Relaxed structures from a DFT study of randomly placed Ni atoms on Al sites in Al3Sc (Pm-3m); 2.9 per 100 lattice sites, or 4% of the Al sites

They can include metastable forms, forms that only their symmetry keeps from distorting, and reference structures, such as a clean host or a free molecule. Many lattices were held, and may come from another functional. Learned potentials proposed many of the starting structures, and made any amorphous part.

A periodic cell (150 Al, 6 Ni and 52 Sc atoms), relaxed in PBEsol with the lattice free:
208
Lattice="0.0024 8.122 -12.1508 -0.0005 12.1786 8.0977 16.2658 0.0009 -0.0026" pbc="T T T"
Al 2.026 8.128 -10.13
Al 6.095 8.114 -10.127
Al 10.178 8.112 -10.13
Al 14.243 8.119 -10.13
Al 0.001 10.15 -10.127
Al 8.137 10.149 -10.127
Al 12.212 10.147 -10.129
Al 4.063 10.151 -10.126
Al 2.026 6.077 -8.117
Al 6.09 6.093 -8.1
Al 10.177 6.093 -8.1
Al 14.245 6.088 -8.104
Sc 0.004 8.124 -8.096
Sc 4.06 8.123 -8.098
Sc 8.139 8.124 -8.098
Sc 12.208 8.122 -8.099
Al 2.031 10.169 -8.085
Al 6.097 10.155 -8.095
Al 10.175 10.156 -8.093
Al 14.242 10.16 -8.095
Sc 0.007 12.197 -8.092
Sc 4.059 12.191 -8.09
Sc 8.135 12.187 -8.099
Sc 12.212 12.193 -8.099
Al 6.089 14.213 -8.092
Al 14.242 16.301 -6.165
Al 2.024 4.065 -6.079
Al 10.177 4.067 -6.075
Al 14.243 4.066 -6.082
Al 0 6.103 -6.062
Al 4.057 6.096 -6.073
Al 8.134 6.1 -6.07
Al 12.212 6.102 -6.068
Al 2.028 8.126 -6.059
Al 6.095 8.129 -6.064
Al 10.178 8.133 -6.062
Al 14.239 8.133 -6.059
Al 0.007 10.173 -6.052
Al 4.051 10.164 -6.057
Al 8.138 10.158 -6.06
Al 12.215 10.164 -6.057
Al 6.093 12.195 -6.063
Al 10.179 12.191 -6.065
Al 14.248 12.217 -6.057
Al 8.145 14.213 -6.075
Al 12.233 14.224 -6.068
Al 6.091 16.228 -6.081
Al 10.189 16.243 -6.093
Al 2.027 12.272 -5.987
Al 0.058 14.22 -6.008
Al 3.978 14.214 -5.991
Al 2.023 16.164 -6.014
Sc 4.058 4.059 -4.053
Sc 8.137 4.06 -4.057
Sc 12.209 4.06 -4.057
Sc 16.264 4.061 -4.053
Al 6.096 6.1 -4.051
Ni 2.038 14.198 -4.122
Al 6.094 14.21 -4.056
Sc 8.144 16.239 -4.056
Sc 12.225 16.23 -4.054
Sc 4.075 16.26 -4.05
Sc 16.234 16.255 -4.091
Al 2.008 18.24 -4.055
Al 6.102 18.268 -4.058
Al 10.193 18.264 -4.074
Sc 4.06 20.29 -4.059
Al 2.027 6.109 -4.029
Al 10.177 6.112 -4.031
Al 14.236 6.115 -4.032
Sc 0.001 8.143 -4.019
Sc 4.051 8.146 -4.023
Sc 8.144 8.136 -4.03
Sc 12.211 8.148 -4.016
Al 2.005 10.181 -4.025
Al 6.1 10.154 -4.017
Al 10.192 10.159 -4.034
Al 14.243 10.171 -4.018
Sc 4.075 12.155 -4.03
Sc 8.145 12.176 -4.031
Sc 12.216 12.181 -4.019
Sc 16.25 12.179 -4.028
Al 10.183 14.199 -4.038
Al 14.24 18.255 -4.046
Al 14.308 14.194 -3.948
Al 1.936 12.393 -2.088
Al 4.017 14.211 -2.11
Al 1.905 15.941 -2.148
Al 4.06 2.017 -2.034
Al 8.138 2.018 -2.04
Al 12.218 2.008 -2.047
Al 16.251 2.01 -2.043
Al 2.025 4.052 -2.029
Al 6.1 4.052 -2.034
Al 10.175 4.052 -2.034
Al 14.235 4.055 -2.031
Al 4.05 6.098 -2.025
Al 8.148 6.099 -2.024
Al 12.21 6.112 -2.017
Al 16.261 6.11 -2.016
Al 6.091 8.148 -2.019
Al 6.085 12.17 -2.021
Al 8.149 14.208 -2.025
Al 12.196 14.197 -2.016
Ni 16.214 14.179 -2.011
Al 6.088 16.24 -2.033
Al 10.182 16.24 -2.027
Al 14.32 16.161 -2.023
Al 0.02 18.241 -2.037
Al 4.035 18.253 -2.035
Al 8.142 18.271 -2.032
Al 12.219 18.255 -2.031
Al 2.012 8.205 -1.93
Al 10.189 8.239 -1.922
Al 14.247 8.257 -1.93
Al 0.05 10.174 -1.874
Al 3.904 10.191 -1.924
Al 8.213 10.157 -1.929
Al 12.229 10.172 -1.85
Al 10.191 12.078 -1.921
Al 14.297 12.139 -1.948
Al 14.322 14.203 -0.092
Al 2.025 2.021 -0.007
Al 6.099 2.019 -0.008
Al 10.176 2.02 -0.01
Al 14.234 2.01 -0.022
Sc 4.066 4.054 -0.007
Sc 8.136 4.057 -0.007
Sc 12.204 4.056 -0.005
Sc 16.263 4.055 -0.007
Al 2.027 6.093 0
Al 6.097 6.08 -0.004
Al 10.172 6.097 -0.003
Al 14.238 6.104 0.009
Sc 4.085 8.097 -0.005
Sc 8.107 8.095 -0.005
Sc 12.223 8.093 0.016
Sc 16.255 8.103 0.017
Ni 2.008 10.123 0.039
Al 6.082 10.158 -0.01
Ni 10.187 10.158 -0.007
Ni 14.25 10.17 -0.03
Sc 0.013 12.176 0.012
Sc 4.042 12.222 -0.031
Sc 8.1 12.21 -0.005
Sc 12.242 12.221 0.012
Al 1.953 14.21 -0.031
Al 6.073 14.222 -0.018
Al 10.177 14.207 0
Sc 4.037 16.23 -0.027
Sc 8.131 16.245 -0.002
Sc 12.215 16.235 -0.006
Sc 0.01 16.261 0.021
Al 2.027 8.211 1.943
Al 10.174 8.224 1.927
Al 0.018 10.141 1.943
Al 8.198 10.15 1.922
Al 3.983 10.15 1.924
Al 12.196 10.152 1.91
Al 2.026 12.083 1.943
Al 10.176 12.077 1.919
Al 2.027 4.058 2.024
Al 6.096 4.062 2.025
Al 10.175 4.062 2.021
Al 14.237 4.054 2.021
Al 4.057 6.094 2.023
Al 8.139 6.095 2.018
Al 12.218 6.107 2.021
Al 16.257 6.109 2.021
Al 6.092 8.136 2.012
Al 14.239 8.385 2.029
Al 14.246 11.922 2.018
Al 6.081 12.165 2.001
Al 4.039 14.205 2.002
Al 8.136 14.206 2.014
Al 12.234 14.196 2.007
Al 16.251 14.19 2.012
Al 6.087 16.24 2.016
Al 2.031 6.103 4.027
Al 10.174 6.106 4.036
Al 14.247 6.118 4.041
Sc 0.023 8.114 4.026
Sc 4.052 8.119 4.04
Sc 8.134 8.125 4.029
Sc 12.193 8.122 4.008
Al 6.093 10.146 4.013
Al 10.182 10.144 4.037
Sc 0.019 12.166 4.01
Sc 4.056 12.163 4.028
Sc 8.138 12.166 4.018
Sc 12.187 12.169 3.998
Al 2.024 14.189 4.029
Al 6.094 14.203 4.035
Al 10.173 14.191 4.017
Al 14.237 14.177 4.029
Al 2.019 10.129 4.06
Ni 14.231 10.149 4.113
Al 12.286 10.138 5.977
Al 16.189 10.135 5.984
Al 14.234 12.084 5.967
Al 10.181 12.158 6.048
Al 4.057 10.134 6.064
Al 8.132 10.144 6.055
Al 2.017 12.156 6.061
Al 6.098 12.169 6.059
Sc 8.139 12.171 8.092
Sc 12.212 12.163 8.083
Sc 16.258 12.163 8.082

A periodic cell (150 Al, 6 Ni and 52 Sc atoms), relaxed in PBEsol with the lattice free:
208
Lattice="-12.1861 -8.0908 -4.0744 -8.1248 4.0596 12.1974 -4.0721 12.1394 -8.1249" pbc="T T T"
Al -14.203 4.045 -10.16
Al -12.11 6.169 -10.152
Al -10.167 6.162 -8.205
Sc -16.214 4.038 -8.148
Sc -12.192 4.048 -8.129
Al -14.229 6.074 -8.125
Sc -12.241 8.109 -8.085
Sc -8.107 8.098 -8.096
Al -6.094 10.115 -8.138
Al -14.224 -1.926 -8.05
Al -14.224 1.942 -8.024
Al -12.278 -1.929 -6.097
Ni -14.21 -0.004 -6.099
Al -10.167 0.003 -6.091
Al -12.26 1.942 -6.099
Al -16.256 2.036 -6.1
Ni -18.294 4.077 -6.102
Al -14.231 4.063 -6.096
Al -10.169 4.05 -6.111
Al -20.221 5.993 -6.101
Al -16.367 5.988 -6.083
Al -12.185 6.075 -6.098
Al -8.146 6.076 -6.101
Al -14.256 8.08 -6.085
Al -10.178 8.11 -6.097
Al -6.094 8.11 -6.085
Al -8.128 10.119 -6.093
Al -4.047 10.121 -6.092
Al -6.092 12.138 -6.09
Al -14.232 1.947 -4.178
Al -18.283 2.12 -4.163
Sc -12.196 -4.033 -4.072
Al -10.16 -2.018 -4.067
Al -14.226 -1.924 -4.142
Sc -16.289 0.03 -4.055
Sc -8.117 -0.015 -4.06
Al -10.159 2.02 -4.077
Al -6.09 2.017 -4.064
Sc -12.2 4.038 -4.072
Sc -8.127 4.046 -4.07
Sc -4.057 4.06 -4.058
Al -18.35 6.017 -4.073
Al -14.239 6.071 -4.072
Al -10.168 6.077 -4.058
Al -6.094 6.081 -4.059
Sc -16.271 8.099 -4.066
Sc -12.209 8.11 -4.067
Sc -8.125 8.113 -4.058
Sc -4.098 8.115 -4.073
Al -10.168 10.122 -4.058
Sc -8.159 12.141 -4.094
Sc -12.163 0.007 -4.034
Sc -16.243 4.047 -4.049
Al -6.089 10.214 -3.958
Ni -20.322 6.074 -2.051
Al -12.196 -6.07 -2.033
Al -14.217 -4.043 -2.037
Al -10.157 -4.029 -2.02
Al -8.05 -2.111 -2.028
Al -16.247 -2.009 -2.042
Al -12.199 -2.014 -2.027
Al -14.234 0.028 -2.038
Al -10.145 -0.01 -2.016
Al -6.087 0.001 -2.039
Al -16.263 2.048 -2.043
Al -12.195 2.027 -2.029
Al -8.129 2.016 -2.028
Al -4.059 2.02 -2.035
Al -14.224 4.044 -2.033
Al -10.157 4.039 -2.028
Al -2.033 4.039 -2.03
Al -6.085 4.059 -2.03
Al -18.377 4.15 -2.048
Al -16.249 6.077 -2.038
Al -12.205 6.073 -2.029
Al -8.136 6.079 -2.029
Al -3.986 6.164 -2.026
Al -18.379 8.001 -2.046
Al -14.242 8.1 -2.029
Al -10.162 8.107 -2.029
Al -6.094 8.092 -2.028
Al -16.28 10.116 -2.034
Al -12.213 10.125 -2.029
Al -8.065 10.199 -2.035
Al -10.149 12.157 -2.02
Al -6.1 -2.111 -0.08
Al -22.248 6.087 -0.085
Al -18.375 6.084 -0.074
Sc -16.239 -4.052 -0.007
Sc -12.194 -4.04 0.01
Al -14.219 -2.006 0.001
Sc -16.248 0.033 -0.003
Sc -12.224 0.023 -0.017
Sc -8.091 -0.016 -0.038
Sc -4.067 -0.018 -0.012
Al -18.287 2.047 -0.003
Al -6.094 2.016 0.003
Al -2.027 2.018 -0.004
Sc -20.316 4.032 0.023
Sc -12.156 4.037 -0.018
Sc -8.134 4.036 0.007
Sc -16.298 4.066 -0.041
Sc -4.056 4.058 -0.004
Al -10.166 6.072 0.006
Al -6.095 6.079 -0.001
Sc -24.359 8.097 -0.009
Sc -20.306 8.147 0.036
Sc -16.278 8.097 0.001
Sc -12.204 8.096 0.008
Sc -8.126 8.111 -0.004
Al -14.238 10.124 0.01
Al -10.159 10.13 0.007
Sc -8.146 12.127 0
Sc -12.181 12.154 0.01
Al -14.21 -6.153 0.061
Al -10.165 -1.934 0.082
Al -10.161 1.932 0.106
Al -14.218 2.13 0.108
Al -14.231 5.991 0.073
Al -18.294 10.214 0.077
Al -10.068 14.168 0.071
Al -14.208 -4.024 2.028
Al -16.257 -2.003 2.018
Al -12.116 -1.93 2.032
Al -8.219 -1.937 2.03
Al -18.277 0.024 2.029
Al -14.22 0.009 2.027
Ni -10.16 0.003 2.038
Al -6.104 -0.016 2.012
Al -8.196 1.931 2.027
Al -20.33 2.038 2.04
Al -12.19 2.032 2.03
Al -4.046 2.019 2.028
Al -16.186 2.129 2.025
Al -6.099 4.04 2.03
Al -22.347 4.073 2.037
Al -18.279 4.071 2.02
Ni -14.228 4.074 2.03
Al -10.162 4.057 2.032
Al -16.181 6.002 2.021
Al -12.283 5.989 2.029
Al -20.328 6.088 2.029
Al -8.123 6.07 2.033
Al -18.28 8.084 2.03
Al -14.241 8.123 2.028
Al -10.173 8.087 2.033
Al -6.105 8.109 2.031
Al -12.184 10.135 2.035
Al -8.127 10.134 2.029
Al -16.344 10.213 2.033
Ni -18.281 12.149 2.038
Al -14.228 12.149 2.036
Al -10.079 12.23 2.039
Al -12.189 14.171 2.036
Sc -16.235 -4.023 4.022
Al -10.17 -1.93 3.988
Al -10.163 1.937 3.957
Al -14.216 2.126 3.952
Sc -20.289 4.066 4.035
Al -14.226 5.99 3.98
Sc -16.258 8.106 4.05
Al -18.274 -2.014 4.063
Al -14.221 -2.01 4.057
Sc -20.321 0.026 4.069
Sc -16.246 0.031 4.052
Sc -12.229 0.024 4.076
Sc -8.095 0.002 4.091
Al -18.287 2.045 4.063
Al -6.087 2.02 4.055
Sc -12.153 4.038 4.079
Sc -8.128 4.033 4.059
Sc -16.281 4.059 4.09
Al -18.285 6.086 4.069
Al -10.162 6.069 4.064
Al -6.094 6.076 4.065
Sc -12.202 8.093 4.059
Sc -8.132 8.107 4.069
Al -14.228 10.132 4.063
Al -10.164 10.132 4.056
Sc -12.178 12.163 4.064
Al -18.175 -4.118 6.087
Al -20.301 -2.021 6.091
Al -16.241 -2.014 6.091
Al -18.296 0.03 6.089
Al -14.229 0.026 6.092
Al -10.156 0.004 6.082
Al -16.233 2.039 6.095
Al -12.199 2.028 6.087
Al -8.122 2.023 6.098
Al -14.218 4.047 6.094
Al -10.149 4.039 6.095
Al -6.077 4.032 6.098
Al -16.239 6.078 6.092
Al -12.197 6.073 6.095
Al -8.119 6.073 6.102
Al -14.222 8.095 6.087
Al -10.164 8.111 6.11
Al -12.184 10.137 6.105
Al -18.275 -2.007 8.13
Sc -16.283 0.019 8.099
Sc -12.163 0.007 8.095
Al -10.154 2.025 8.14
Sc -12.194 4.037 8.134
Sc -8.106 4.041 8.135
Al -10.156 6.074 8.13
Al -14.221 1.943 8.214
Al -12.268 1.939 10.161
Al -10.156 4.042 10.161

A periodic cell (150 Al, 6 Ni and 52 Sc atoms), relaxed in PBEsol with the lattice free:
208
Lattice="-4.047 12.1946 0.0012 0.0008 -0.0013 -16.2262 -16.2048 -4.0704 0.0005" pbc="T T T"
Sc -16.163 -0.032 -16.199
Sc -12.138 0.056 -16.196
Sc -12.149 4.029 -16.214
Sc -16.184 4.069 -16.181
Sc -16.192 8.098 -16.192
Al -16.166 -2.037 -14.207
Al -12.141 -2.013 -14.204
Al -8.127 -2.03 -14.207
Al -2.029 0.004 -14.212
Al -10.046 0.117 -14.206
Al -6.188 0.107 -14.216
Ni -8.081 2.033 -14.228
Al -4.064 2.031 -14.222
Al -10.048 3.931 -14.209
Al -18.218 4.027 -14.203
Al -6.171 3.957 -14.215
Al -2.016 4.077 -14.213
Al -16.188 6.088 -14.182
Al -12.15 6.075 -14.198
Al -8.109 6.096 -14.199
Al -4.052 6.079 -14.216
Al -18.207 8.14 -14.2
Al -14.172 8.131 -14.197
Al -10.14 8.133 -14.204
Al -6.079 8.138 -14.208
Al -8.12 10.18 -14.206
Al -4.042 10.164 -14.208
Al -14.157 0.08 -14.115
Al -16.109 2.021 -14.118
Al -12.239 2.031 -14.117
Al -14.168 3.968 -14.111
Al -6.176 2.027 -12.25
Sc -16.198 -4.065 -12.176
Al -14.151 -2.024 -12.156
Al -10.12 -2.035 -12.183
Sc -16.22 -0.037 -12.177
Sc -12.097 -0.026 -12.169
Sc -4.076 0.01 -12.185
Ni -14.166 2.034 -12.168
Al -10.049 2.02 -12.229
Al -2.036 2.027 -12.188
Sc -16.226 4.082 -12.173
Sc -12.105 4.077 -12.179
Sc -8.107 4.086 -12.151
Sc -4.066 4.053 -12.191
Al -18.226 6.1 -12.173
Al -14.169 6.092 -12.161
Al -10.124 6.097 -12.182
Al -6.08 6.091 -12.191
Al -2.018 6.087 -12.175
Sc -16.187 8.135 -12.157
Sc -12.159 8.132 -12.157
Sc -8.106 8.137 -12.174
Sc -4.049 8.123 -12.179
Al -10.146 10.168 -12.174
Al -6.079 10.17 -12.179
Sc -8.117 -0.036 -12.134
Al -14.162 0.077 -10.234
Al -16.115 2.021 -10.237
Al -12.21 2.025 -10.24
Al -4.065 2.031 -10.157
Al -14.169 3.967 -10.239
Al -2.023 4.063 -10.152
Al -16.197 -2.033 -10.145
Al -12.073 -2.029 -10.058
Al -10.129 -0.072 -10.058
Al -6.09 -0.003 -10.142
Al -2.03 0.01 -10.147
Al -8.112 2.025 -10.147
Al -18.223 4.046 -10.148
Al -10.131 4.043 -10.146
Al -6.08 4.057 -10.149
Al -16.182 6.09 -10.144
Al -12.166 6.089 -10.144
Al -8.099 6.103 -10.138
Al -4.055 6.088 -10.149
Al -18.216 8.132 -10.142
Al -10.134 8.142 -10.138
Al -6.074 8.127 -10.144
Al -14.175 8.207 -10.052
Al -8.103 10.168 -10.141
Al -4.048 10.163 -10.144
Al -8.193 -2.039 -10.042
Sc -16.199 -4.065 -8.111
Al -14.165 -2.02 -8.129
Ni -10.133 -2.047 -8.112
Sc -16.19 -0.001 -8.124
Sc -12.179 0.031 -8.122
Sc -8.084 0.027 -8.107
Sc -4.056 0.002 -8.106
Al -18.212 2.019 -8.127
Al -14.177 2.029 -8.111
Al -10.141 2.021 -8.12
Al -6.077 2.036 -8.107
Al -2.023 2.037 -8.105
Sc -16.194 4.045 -8.128
Sc -12.157 4.05 -8.125
Sc -8.105 4.06 -8.109
Sc -4.048 4.062 -8.108
Al -18.226 6.082 -8.113
Al -14.176 6.081 -8.125
Al -10.126 6.085 -8.109
Al -6.07 6.094 -8.105
Sc -16.225 8.097 -8.115
Sc -12.129 8.093 -8.108
Sc -8.098 8.132 -8.105
Sc -4.042 8.124 -8.111
Al -10.137 10.161 -8.102
Al -6.071 10.165 -8.107
Al -12.073 -2.031 -6.164
Al -8.209 -2.04 -6.165
Al -10.139 -0.087 -6.162
Al -14.184 8.212 -6.169
Al -16.187 -2.037 -6.076
Al -14.161 -0.013 -6.075
Al -6.094 0.001 -6.072
Al -2.02 0.008 -6.071
Al -16.192 2.017 -6.076
Al -12.142 2.026 -6.069
Al -8.124 2.024 -6.071
Al -4.059 2.036 -6.062
Al -18.216 4.039 -6.078
Al -14.173 4.039 -6.08
Al -10.135 4.054 -6.074
Al -6.078 4.054 -6.069
Al -2.012 4.068 -6.067
Al -16.189 6.088 -6.1
Al -12.163 6.088 -6.08
Al -8.106 6.101 -6.081
Al -4.027 6.09 -6.064
Al -18.212 8.149 -6.08
Al -10.14 8.136 -6.078
Al -6.066 8.128 -6.073
Al -8.098 10.167 -6.076
Al -4.039 10.162 -6.074
Sc -16.172 -0.042 -4.062
Sc -12.139 0.033 -4.065
Sc -8.138 -0.044 -4.082
Sc -16.194 4.081 -4.078
Sc -8.108 4.088 -4.074
Sc -16.188 8.101 -4.098
Sc -12.184 8.136 -4.063
Sc -8.109 8.135 -4.052
Al -10.154 10.167 -4.057
Sc -16.174 -4.062 -4.044
Al -14.062 -2.025 -3.96
Sc -4.068 0.014 -4.042
Al -18.13 2.014 -3.964
Al -10.046 2.019 -3.957
Al -6.177 2.03 -3.975
Al -2.017 2.038 -4.036
Sc -12.155 4.042 -4.038
Sc -4.047 4.061 -4.032
Al -18.212 6.089 -4.037
Al -14.179 6.094 -4.048
Al -10.141 6.091 -4.044
Al -6.071 6.091 -4.039
Sc -4.027 8.118 -4.04
Al -6.066 10.168 -4.045
Al -10.229 -2.027 -3.945
Al -14.253 2.016 -3.939
Ni -12.157 -2.052 -2.042
Al -16.194 -2.031 -2.023
Al -8.108 -2.038 -2.042
Al -14.15 -0.01 -2.017
Al -10.135 0.013 -2.025
Al -2.018 0.001 -2.024
Al -6.18 0.105 -2.024
Ni -16.218 2.028 -2.015
Al -12.138 2.027 -2.007
Ni -8.08 2.038 -2.008
Al -4.048 2.042 -2.013
Al -18.127 3.961 -2.018
Al -14.254 3.984 -2.015
Al -10.059 3.977 -2.019
Al -6.162 3.963 -2.017
Al -1.932 4.137 -2.017
Al -16.195 6.087 -2.022
Al -12.169 6.075 -2.024
Al -8.111 6.099 -2.031
Al -4.056 6.08 -2.019
Al -10.148 8.124 -2.03
Al -6.07 8.143 -2.024
Al -18.118 8.208 -2.025
Al -14.266 8.191 -2.031
Al -8.121 10.179 -2.027
Al -4.014 10.163 -2.024
Al -14.066 -2.016 -0.095
Al -10.226 -2.022 -0.109
Al -18.125 2.015 -0.064
Al -14.246 2.02 -0.097
Sc -16.178 -4.06 -0.009
Sc -8.135 -0.055 -0.021
Sc -4.083 0.017 -0.007
Al -9.976 2.027 -0.028
Al -6.257 2.031 -0.007
Al -2.018 2.04 -0.01
Sc -8.113 4.114 -0.005
Sc -4.062 4.057 -0.007
Al -18.21 6.087 -0.012
Al -14.176 6.073 0.002
Al -10.14 6.085 0
Al -6.078 6.09 -0.002
Sc -12.172 8.127 -0.009
Sc -8.11 8.138 -0.005
Sc -4.027 8.118 -0.006
Al -10.147 10.174 -0.003
Al -6.072 10.171 -0.005
